{"compound": "InGa2AlP4", "space_group": "P3m1", "method": "DFT (PBEsol)", "remark": "without LO-TO splitting", "highest Γ-point phonon frequency [cm-1]": 441}
{"compound": "FeCeGe₃", "space_group": "#107", "system": "under 7.5 GPa pressure", "method": "DFT (PBEsol)", "remark": "without LO-TO splitting", "highest Γ-point phonon frequency [cm-1]": 363}